With r2SCAN on HSE06 geometries, we obtain for the oxygen–sulfur complex (OC–SC) in 4H-SiC in P6_3mc (4H polytype, charge +1, spin 1/2, on the hexagonal site of C and the hexagonal site of C, about C1 symmetry, nucleus: O with 3 Si at 1.77 to 1.87 Å, part of the defect, 1.81 Å from the atom with the most spin) (remark: probably depends on the cell's size; sensitive to the k-mesh) an eQV_zz/h at the ¹⁷O nucleus of 6.49 MHz and a net spin within the atom's Voronoi cell of 0.025 electrons. Calculations on substitutional gallium (Ga_Hf) near the interface in an amorphous HfO2-on-InGaZn4O7 stack, both layers amorphous (6.0 Å from interface 2 in a-HfO2, coordinated by 6 O) with HSE06 (remark: one site in one model; involves a charge at which the stack's own anions bond to each other; a charge may be bound only by the small cell; this method missed its lab check) yield an effective correlation energy U for defect charge q = +1 of 2.14 eV and an effective correlation energy U for defect charge q = 0 of -0.90 eV. Calculations on the germanium–germanium complex (GeZr–GeZr) in monoclinic ZrO2 (charge +1, spin 1/2, about Ci symmetry, nucleus: Ge with 5 O at 1.82 to 1.96 Å, part of the defect, 1.85 Å from the atom with the most spin, mean of 2 alike) with PBEsol on HSE06 geometries (remark: the sign means little, as η is near 1) yield a ⁷³Ge quadrupolar coupling constant of 22.2 MHz. Calculations on the gas-phase reaction of HfCl4 with (CH3)3CNH2 to form Hf((CH3)3CNH)Cl3 by proton transfer and HCl elimination with ωB97X-D3(BJ) yield a ΔS_r(T = 298 K, P = 1 bar) of -10.3 J/(mol K) and a zero-point energy correction to the reaction enthalpy of -13.9 kJ/mol.